DFT results

HSE06 hybrid DFT predicts that interstitial-type O defect near the boundary of non-crystalline HfO$_2$ on non-crystalline In$_3$GaZn$_2$O$_8$ (5.9 Å deep in the a-HfO$_2$ layer measured from interface 1, with bonds to 2 Hf and 1 O when charged +2, and to 3 Hf when charged -2) (remark: one site in one model; this method missed its lab check) has an effective correlation energy U for defect charge q = 0 of 3.24 eV.
DD-PBE0 gives interstitial O in non-crystalline In-Zn oxide of metal ratio In:Zn = 1:5 (at a site where it rests at charge 0 as a peroxide ion, with O bonded to In at 2.16 Å, In at 2.21 Å, and O bonded to Zn at 1.97 Å, Zn at 2.00 Å) (remark: a learned potential made the glass; not checked against measurements, and a related check on crystals missed; a single hole may be bound too weakly; one site in one model; a lower form of another sort isn't counted) a correlation energy U of -0.70 eV.
TASK gives near-interfacial V_O in an amorphous Al$_2$O$_3$/InGaZnO$_4$ bilayer, both layers amorphous (at a depth of 1.2 Å in amorphous Al$_2$O$_3$ from interface 1, with 2 Al and 1 Ga nearest neighbors) (remark: one site in one model; includes a wider rearrangement of the stack; not converged with the cell's size; a lower structure may be missing; the same calculation in HSE06 missed its lab check) an effective correlation energy U for defect charge q = +1 of -1.39 eV.
HISS gives Al$_2$O$_3$/Al$_{0.25}$Ga$_{0.75}$N(0001) interface with a nearby oxygen vacancy (Al$_{0.25}$Ga$_{0.75}$N(0001)/a-Al$_2$O$_3$, Ga face, interface 1, 2.7 Å into a-Al$_2$O$_3$, site coordinated by 4 Al) (remark: one site in one model; includes a wider rearrangement of the stack; not converged with the cell's size; a lower structure may be missing; the same calculation in HSE06 missed its lab check) an effective correlation energy U for defect charge q = +1 of -1.89 eV.
HISS gives interstitial O in amorphous In-Ga-Zn oxide (In:Ga:Zn = 3:2:1) (at a site where it rests at charge 0 as a peroxide ion, with O bonded to In at 2.10 Å, In at 2.12 Å, and O bonded to Zn at 2.18 Å, In at 2.21 Å) (remark: a learned potential made the glass; not checked against measurements, and a related check on crystals missed; a single hole may be bound too weakly; one site in one model; a lower form of another sort isn't counted) a correlation energy U of -0.98 eV.
HSE06 hybrid DFT predicts that a molecule of O$_2$ occupying an interstice in an amorphous oxide of In and Ga in the atomic ratio 2:1 (located by a void, where at net charge 0 it sits as triplet molecular O$_2$, one end forming a 2.46 Å In–O bond and the other O free of metal bonds) (remark: a learned potential made the glass; not checked against measurements, and a related check on crystals missed; one site in one model) has a correlation energy U of 0.60 eV.
HISS gives an N vacancy near the interface of Al2O3 on GaN(0001) (1.5 Å into the GaN from interface 1, the Ga face, (0001), of GaN against Al2O3, at a site bonded to 4 Ga) (remark: one site in one model; the defect moves or rebonds away from this site; includes a wider rearrangement of the stack; not converged with the cell's size; the same calculation in HSE06 missed its lab check) an effective correlation energy U for defect charge q = +2 of -1.35 eV.
HSE06 hybrid DFT predicts that near-interface H interstitial in Si$_3$N$_4$/Si(001) (interface 2, 0.2 Å deep in Si, 1 bonded N neighbours when charged +1, 1 bonded Si when charged -1) (remark: one site in one model; includes a wider rearrangement of the stack; its depth differs with its charge; this method missed its lab check) has an effective correlation energy U for defect charge q = 0 of -3.35 eV.
HSE06 (relaxed in HSE06) gives the +2 charge state of the peroxide created when holes self-trap in amorphous 2:3:1 In-Ga-Zn oxide (within a few Å of a VBM O site, initial bond lengths: O–Zn 1.90 and 1.92 Å, O–In 2.07 Å) (remark: a learned potential made the glass; not checked against measurements, and a related check on crystals missed; one site in one model) a correlation energy U of -0.60 eV.
HSE06 hybrid DFT predicts that amorphous InGaZnO$_4$ containing an O_i defect (at a site where it rests at charge 0 as a peroxide ion, with O bonded to In at 2.15 Å, Ga at 2.20 Å, In at 2.30 Å, and O bonded to Ga at 1.95 Å, Zn at 2.13 Å) (remark: a learned potential made the glass; not checked against measurements, and a related check on crystals missed; a single hole may be bound too weakly; one site in one model; includes a lasting rearrangement of the glass) has a correlation energy U of -1.49 eV.
HSE06 hybrid DFT predicts that an O vacancy near the interface of HfO2/SiO2 on Si(001) (0.1 Å into the amorphous SiO2 from interface 1, the upper (001) face of Si against SiO2, at a site bonded to 2 Si) (remark: one site in one model; this method missed its lab check) has an effective correlation energy U for defect charge q = -1 of -1.62 eV.
HSE06 (relaxed in HSE06) gives a peroxo defect of charge +2 arising from hole self-trapping in noncrystalline In-Ga oxide (In:Ga molar ratio 3:1) (located within a few Å of an O atom contributing to the VBM, whose bonds to In were originally 2.05, 2.14 and 2.19 Å long) (remark: a learned potential made the glass; not checked against measurements, and a related check on crystals missed; one site in one model; a lower form of another sort isn't counted) a correlation energy U of -1.77 eV.
DD-PBE0 gives interstitial O in non-crystalline Ga-Zn oxide of metal ratio Ga:Zn = 1:2 (at a site where it rests at charge 0 as a peroxide ion, with O bonded to Zn at 1.97 Å, Zn at 2.04 Å, Zn at 2.20 Å, and O bonded to Zn at 2.01 Å, Ga at 2.20 Å, Zn at 2.50 Å) (remark: a learned potential made the glass; not checked against measurements, and a related check on crystals missed; a single hole may be bound too weakly; one site in one model; includes a lasting rearrangement of the glass) a correlation energy U of -0.52 eV.
DD-PBE0 predicts that interstitial O in amorphous In-Zn oxide (In:Zn = 2:1) (at a site where it rests at charge 0 as a peroxide ion, with O bonded to Zn at 2.02 Å, In at 2.31 Å, and O bonded to In at 2.12 Å, Zn at 2.15 Å, Zn at 2.16 Å) (remark: a learned potential made the glass; not checked against measurements, and a related check on crystals missed; a single hole may be bound too weakly; one site in one model; a lower form of another sort isn't counted) has a correlation energy U of -1.07 eV.
r2SCAN meta-GGA predicts that substitutional N at the O site in a-InGaZnO with In:Ga:Zn = 2:1:3 (O site, original bond lengths 1.89 Å (Ga), 2.09 Å (In), 2.19 Å (In)) (remark: a learned potential made the glass; not checked against measurements, and a related check on crystals missed; a single hole may be bound too weakly; one site in one model; may include the glass's own relaxation) has a correlation energy U of 0.18 eV.
HSE06 hybrid DFT gives interstitial H near the interface of amorphous HfO2 on amorphous In2O3 (5.4 Å into the amorphous HfO2 from interface 2, bonded to 1 O at charge +1, bonded to 2 Hf at charge -1) (remark: one site in one model; this method missed its lab check) an effective correlation energy U for defect charge q = 0 of -4.27 eV.